{"compound": "Sc₂AlIn₃N₆", "space_group": "P31m, no. 157", "method": "PET-MAD-S 1.6 (machine-learned potential)", "polycrystalline shear wave velocity [km/s]": 3.322, "Debye temperature ΘD from the average sound velocity [K]": 457.4}
{"compound": "Zn₅S₂SeTe₂(010) slab", "space_group": "Cm, no. 8", "system": "t_film = 6.0 Å", "method": "DFT-LDA", "remark": "doubtful: it includes the strain energy of another functional's geometry", "surface energy per unit area [J/m2]": 0.55}
{"compound": "BaSrFe₂Rh₂P₄", "space_group": "C222, no. 21", "method": "WC", "electronic DOS in a window of about ±0.4 eV centered on the Fermi energy [states/eV per atom]": 0.470}
{"compound": "Sn₃Ge₂C₃", "space_group": "R3m, no. 160", "method": "r²SCAN", "enthalpy of formation [eV atom⁻¹]": 0.74}
{"compound": "LaAl₃Si", "space_group": "I4mm, no. 107", "system": "neutral La monovacancy, 25-site supercell", "method": "HSE", "electronic DOS in a window of about ±0.4 eV centered on the Fermi energy [states/eV per atom]": 0.353}
{"compound": "RhGaSe₃", "space_group": "P2₁/m, no. 11", "method": "HSE06+D3", "calculated electronic band gap [eV]": 1.59}
{"compound": "SrIr₂Si₂(100) slab", "space_group": "I4/mmm, no. 139", "system": "t_film = 8.2 Å", "method": "BLYP", "vacuum work function [eV]": 3.33}
{"compound": "SrPdAuSi₂(100) slab", "space_group": "I4̄m2, no. 119", "system": "t_film = 8.7 Å", "method": "r²SCAN", "electronic DOS in a window of about ±0.2 eV centered on the Fermi energy [states/eV per atom]": 0.542}
{"compound": "BaSrCaFeO₆", "space_group": "F4̄3m, no. 216", "method": "GGA-PBEsol", "electronic DOS in a window of about ±0.4 eV centered on the Fermi energy [states/eV per atom]": 0.520, "spin polarization ratio near the Fermi energy [%]": -38.44, "maximum spin magnetic moment on a single atom [Bohr magnetons]": 2.205}
{"compound": "Ba₃Au₂Zn₂P₄", "space_group": "P3̄m1, no. 164", "system": "Ag on the Zn site, 1 of 8 replaced", "method": "OFR2", "electronic DOS in a window of about ±0.4 eV centered on the Fermi energy [states/eV per atom]": 0.104}
{"compound": "A15 V₃Pd", "space_group": "Pm3̄n, no. 223", "system": "Ag on the vanadium site, 1 of 24 replaced", "method": "r²SCAN", "lattice parameter a [Å]": 4.793, "average distance from the dopant site to its 14 nearest neighbors [Å]": 2.819, "relative change in volume per atom [%]": 0.731}
{"compound": "Ba3ScHf2O9", "space_group": "P-3m1", "system": "Sn substituting for Hf, 1 in 4", "method": "GGA-PBEsol", "electronic DOS in a window of about ±0.4 eV centered on the Fermi energy [states/eV per atom]": 0.628}
{"compound": "Zr₈ZnO₉", "space_group": "R3, no. 146", "system": "distant dopant pair", "method": "GGA-PBEsol", "remark": "doubtful: the cell, or its vacuum, may be too small for this result", "defect–defect interaction energy (negative if attractive) [eV]": 0.558}
{"compound": "La₂NiPtO₆", "space_group": "C2/m, no. 12", "system": "Al on the Ni site, 1 of 4 replaced", "method": "r²SCAN", "remark": "not the ground state", "calculated largest spacing between adjacent energy levels near the Fermi level [eV]": 1.361, "calculated energy gap between occupied and unoccupied states [eV]": 0.000}
{"compound": "Hf₃ZrNi₆", "space_group": "Cm, no. 8", "method": "r²SCAN", "V/N [A^3/atom]": 14.9}
{"compound": "In₂SeS", "space_group": "Imm2, no. 44", "system": "neutral H at an interstitial site, 32-site supercell", "method": "HSE06+D3(BJ)", "calculated largest spacing between adjacent energy levels near the Fermi level [eV]": 1.242, "calculated energy gap between occupied and unoccupied states [eV]": 0.000}